Cl at the Σ13 symmetric tilt grain boundary of fcc Cu with boundary plane (510) and tilt axis [001], solute concentration at the boundary of 1 atom/0.98 nm² by GGA-PBEsol (remark: the same calculation in r2SCAN missed its lab check) => lowest segregation energy, referenced to a substitutional site in bulk Cu (negative values favour segregation) -1.22 eV
F at the coincidence interface of Cu(111) with β-Si3N4(0001), substituting on the most compressed Cu site, one solute atom per 0.50 nm², matched at 9:1 surface cells, rotated by 0°, Si3N4 strained by -0.3% and -0.3% by r2SCAN meta-GGA (remark: not checked against measurements; an idealized interface, with no sites tried inside the Si3N4; the solute relaxes over 1 Å off that site) => segregation energy ΔE_seg from a bulk Cu substitutional site (negative if bound) -0.26 eV
Sn impurity at the coincidence interface of (111)-oriented Cu and (0001)-oriented Ru, Cu-site substitution 3.2 Å from the interfacial plane, one impurity atom per 0.72 nm², supercell of 13:12 surface unit cells, 16.1° in-plane rotation, -2.7% and -2.7% strain applied to Ru by r2SCAN meta-GGA (remark: not checked against measurements; an idealized interface, with no sites tried inside the Ru) => segregation energy ΔE_seg from a bulk Cu substitutional site (negative if bound) -0.05 eV
Co at the Cu/TaN coincidence phase boundary, (111) plane of Cu against the Ta-terminated (0001) plane of WC-type TaN, one solute per 0.66 nm² of interface, lattice-matched at 4:3 surface cells with a 30° twist, mismatch strain of -0.6% and -0.6% taken up by TaN by RPBE (remark: not checked against measurements; an idealized interface, with no sites tried inside the TaN) => lowest segregation energy, referenced to a substitutional site in bulk Cu (negative values favour segregation) -0.50 eV
sulfur at the coincidence-lattice interface between Cu(111) and the N-terminated (0001̄) face of wurtzite-structure AlN, one solute per 0.72 nm² of interface, lattice-matched at 13:9 surface cells with a 13.9° twist, mismatch strain of -2.2% and -2.2% taken up by AlN by r2SCAN meta-GGA (remark: not checked against measurements; an idealized interface, with no sites tried inside the AlN) => lowest segregation energy, referenced to a substitutional site in bulk Cu (negative values favour segregation) -0.89 eV
Si at the Cu(111)/TiN(111) coincidence interface with Ti-terminated TiN, solute on an Cu site 1.1 Å from the interface, one per 0.66 nm², 4:3 cell match, 30° rotation, TiN strain -2.4% and -2.4% by r2SCAN meta-GGA (remark: not checked against measurements; an idealized interface, with no sites tried inside the TiN) => segregation energy ΔE_seg from a bulk Cu substitutional site (negative if bound) -0.59 eV
interfacial Si in the Cu(111)/bcc-Ta(110) coincidence-lattice supercell, solute coverage 1 atom per 0.78 nm², 14:10 coincidence cell, 10.2° rotation, Ta strained 3.1% and -2.7% by RPBE (remark: not checked against measurements; an idealized interface, with no sites tried inside the Ta) => lowest segregation energy, referenced to a substitutional site in bulk Cu (negative values favour segregation) -0.37 eV